Calculated properties

According to DFT (r2SCAN), Sb substituting for Ge (Sb_Ge) (site 4 of 6) in SnGe11 (No. 5) (site fraction 1/22) has a substitution energy of 0.5 eV.
According to hybrid DFT (HSE06), NaTlS2 (No. 12) has a cell volume per atom of 22 A^3/atom.
According to rVV10, Cd substituting for Tl (Cd_Tl) in BaTl2S2 (No. 166) (site fraction 1/14) has a total spin magnetic moment of the cell of 1 μ_B and a largest single-site spin moment (m_max) of 0.171 μ_B.
At the DFT (r2SCAN) level, F substituting for B (F_B) in MoAlB4 (No. 71) (site fraction 1/16) shows a substitution energy of 0.3 eV.